DFT (r2SCAN) gives tetragonal TaAg (space group No. 129) (under +4.5% shear between [110] and [001]) an electronic density of states near the Fermi level (within about 0.2 eV) of 0.786 states/eV per atom, a Fermi-surface average of v_F of 4.228 10⁵ m/s, an E_strain of 8.848 meV per atom and a shearing stress (τ) of 3.582 GPa.
DFT (PBEsol) gives rhombohedral ScLaO3 (space group No. 161) a conduction-band effective mass of 2.62 m_e.
GFN1-xTB (tight binding) gives RuCo2NiSi8 (space group P4/mmm) (remark: doubtful: it relaxed to a cell whose proportions differ from the given one's by over 8%; without LO-TO splitting) a highest Γ-point phonon frequency of 416 cm-1.
DFT (PBEsol) predicts that monoclinic In2GaAlO6 (space group No. 8) has a formation energy from the elements of -1.96 eV atom⁻¹.